Computed values

With r²SCAN+D3(BJ), we obtain for Bi₂S₂Te [C2/m, #12] an average electron effective mass of 0.19 m0.

With PBEsol, we obtain for SrPb₅Te₆ [C2/m, #12] (at 3 GPa) a lowest optical phonon frequency at Γ (imaginary shown as negative) of 33.49 cm⁻¹.

With r²SCAN+D3(BJ), we obtain for SiS [Cmc2₁, #36] ((010) biaxial strain, ε = +1%) an average volume per atom of 22.2 Å³ per atom.

With BEEF-vdW, we obtain for TiMoPt₂Al₄ [Pmmm, #47] a ΔHf of -0.58 eV/atom.

With PBEsol, we obtain for Ba₂ZrGeO₆ [Fm3̄m, #225] (at the lattice parameters of Ba₂ZrSnO₆) a calculated bandgap of 2.91 eV.

Calculations on Ti₂AgAl₃ [Cmmm, #65] with PET-OMat-S (machine-learned potential) yield a VRH shear modulus G of 57.26 GPa, a VRH-averaged elastic modulus E of 145.1 GPa, a VRH Poisson's ratio of 0.267, a longitudinal acoustic velocity (polycrystalline average) of 6.107 km/s, a transverse elastic wave velocity in the polycrystal of 3.444 km/s and a Debye temperature from elastic constants of 449.7 K.

With BLYP, we obtain for YAlF6 [Fm-3m] (+3% biaxial strain in the (001) plane) a static dielectric constant κ of 6.5.

With MACE-MPA-0 (machine-learned potential), we obtain for YIrCoO₆ [P312, #149] (remark: not the ground state) a lowest optical phonon frequency at Γ (imaginary shown as negative) of 132.9 cm⁻¹.

Calculations on ZrCuAg [P4/nmm, #129] with r²SCAN+SOC yield a ΔHf of -0.03 eV/atom.

With PBEsol, we obtain for ZrTi₂NbGe₂ [P4mm, #99] a lowest optical phonon frequency at Γ (imaginary shown as negative) of 110.6 cm⁻¹, an ab-plane electron-phonon resistivity at room temperature of 27.78 μΩ·cm, an e-ph resistivity at room temperature (I ∥ c) of 71.56 μΩ·cm, an electron-phonon mass enhancement parameter λ of 0.379 and an electron mean free path at room temperature of 3.976 nm.

With SOGGA, we obtain for KRbLaYTe4 [P2/m] (-1.6% biaxial strain in the (001) plane) an energy difference ΔE with respect to the unstrained lattice of 3.224 meV atom⁻¹ and an average of the two in-plane principal stresses (tension taken as positive) of -0.874 GPa.

Calculations on TaVMoRh [F4̄3m, #216] with r2SCAN yield an average volume per atom of 15.1 Å³ per atom.